Computed values

At the DFT-LDA level, a (110)-oriented Mg3Rh4V surface (space group P4/mmm, tetragonal) (t_film = 6.5 Å) (remark: doubtful: it includes the strain energy of another functional's geometry) shows a surface energy per unit area of 2.15 J/m^2.